{"formula": "PdAsS", "sg": "P213", "xc": "r2SCAN", "450 nm reflectance [%]": 44, "550 nm reflectance [%]": 36, "633 nm reflectance [%]": 45, "650 nm reflectance [%]": 46}
{"formula": "FeNiSb6", "sg": "C2/m", "case": "121Sb Mössbauer spectrum", "xc": "r2SCAN", "average isomer shift relative to InSb [mm/s]": -0.80}
{"formula": "Pm2TbIn3Se6", "sg": "C2/m", "xc": "HSE06", "remark": "4f levels left out", "theoretical band gap [eV]": 1.0}
{"formula": "CrNi6Ag", "sg": "P4/mmm", "xc": "r2SCAN", "mean atomic volume [Å³ per atom]": 12}
{"formula": "BaMgAg2In", "sg": "I-4m2", "xc": "r2SCAN", "nearest-neighbour bond length d(Ag–In) [Å]": 2.86, "nearest-neighbour bond length d(Mg–Ag) [Å]": 2.86, "nearest-neighbour bond length d(Ba–Ag) [Å]": 3.56}
{"formula": "Ca3Ag2Sn", "sg": "P4/mmm", "xc": "r2SCAN", "450 nm reflectance [%]": 45, "550 nm reflectance [%]": 60, "633 nm reflectance [%]": 68, "650 nm reflectance [%]": 68}
{"formula": "La2Cu4InSn3", "sg": "P-4m2", "xc": "r2SCAN", "ε″ (interband, 0.5 eV)": 58, "ε″ (interband, 0.75 eV)": 29, "ε″ (interband, 1 eV)": 17, "ε″ (interband, 1.25 eV)": 14, "ε″ (interband, 1.5 eV)": 17, "ε″ (interband, 2 eV)": 18}
{"formula": "Rb4LiCu3F12", "sg": "I4/mmm", "xc": "r2SCAN", "rubidium electric field gradient (V_zz) [×10²¹ V/m²]": -0.64, "EFG asymmetry parameter η at the Rb site": 0.31, "magnitude of the Rb quadrupole coupling constant [MHz]": 2.05, "max. NQR freq. (Rb) [MHz]": 1.04, "lithium electric field gradient (V_zz) [×10²¹ V/m²]": -0.11, "EFG asymmetry parameter η at the Li site": 0.00}
{"formula": "Dy3NTe3", "sg": "P21/c", "xc": "r2SCAN+rVV10", "electron occupation of the 5d subshell per dysprosium atom": 1.8, "Dy 5d-band center vs. VBM (occupied states) [eV]": -2.83, "electron occupation of the 2p subshell per nitrogen atom": 4.1, "N 2p-band center vs. VBM (occupied states) [eV]": -2.72, "electron occupation of the 5s subshell per tellurium atom": 1.7, "Te 5s-band center vs. VBM (occupied states) [eV]": -10.66}
{"formula": "Pt9ZnSn2", "sg": "P4/mmm", "xc": "r2SCAN", "unscreened Drude plasma frequency ħω_p [eV]": 2.81, "minimum principal-axis bare plasma energy ħω_p,min [eV]": 2.05, "lowest plasmon energy ħω_pl [eV]": 22.72, "total solar absorptance of an opaque surface [%]": 39, "daylight transmission at 10 nm thickness [%]": 10, "bandwidth of hyperbolic dispersion [eV]": 0.00}
{"formula": "C22H24CuN6O10", "sg": "P-1", "xc": "r2SCAN + spin-orbit coupling", "local orbital moment on Cu with [1 0.83 0.35] as the spin quantisation axis [μ_B]": 0.022, "local orbital moment on Cu with [−0.83 1 −0.34] as the spin quantisation axis [μ_B]": 0.025}
{"formula": "LaCu4Al6", "sg": "P-6m2", "xc": "r2SCAN", "La 5d projected DOS at the Fermi level (states/eV per La atom)": 0.36, "La 4f projected DOS at the Fermi level (states/eV per La atom)": 0.14, "Cu 3d projected DOS at the Fermi level (states/eV per Cu atom)": 0.064, "Al 3p projected DOS at the Fermi level (states/eV per Al atom)": 0.20}